crystal & space group & case & theory & remark & result \\
\hline
orthorhombic ordered Mg$_{0.5}$Zn$_{0.5}$Se & Pmc2$_{1}$ & - & DFT-r2SCAN & - & direction-averaged hole mass m$_{h}$ (harmonic mean) 0.456 m_0 \\
SnCaBaO4 & Cmc2_1, orthorhombic & - & GAM & doubtful & direction-averaged hole mass m$_{h}$ (harmonic mean) 2.335 m_0 \\
rhombohedral BSe & R$\bar{3}$m & at 3 GPa & TASK & - & direction-averaged hole mass m$_{h}$ (harmonic mean) 0.449 m_0 \\
monoclinic BaO$_{5}$PbZr & C2/c & biaxial ε$_{∥}$ = -0.5%, (100) plane & DFT-r2SCAN & - & direction-averaged hole mass m$_{h}$ (harmonic mean) 0.744 m_0; E$_{strain}$ 0.690 meV/atom; half-trace of the in-plane stress tensor (compression negative) -1.019 GPa \\
rhombohedral AsCl$_{6}$Cs & R$\bar{3}$m & - & DFT-r2SCAN & doubtful & direction-averaged hole mass m$_{h}$ (harmonic mean) 1.782 m_0 \\
cubic Kr & Fm$\bar{3}$m & biaxial ε$_{∥}$ = +3%, (111) plane & rVV10 & - & direction-averaged hole mass m$_{h}$ (harmonic mean) 1.661 m_0; E$_{strain}$ 1.577 meV/atom; half-trace of the in-plane stress tensor (compression negative) 0.285 GPa \\
PbZnTe2 & R3m & +1% biaxial strain in the (0001) plane & optB88-vdW & - & direction-averaged hole mass m$_{h}$ (harmonic mean) 0.424 m_0 \\
monoclinic Rb$_{2}$S$_{4}$Sn$_{2}$Sr & C2/m & biaxial ε$_{∥}$ = +1%, (001) plane & DFT-PBEsol & doubtful & direction-averaged hole mass m$_{h}$ (harmonic mean) 0.528 m_0 \\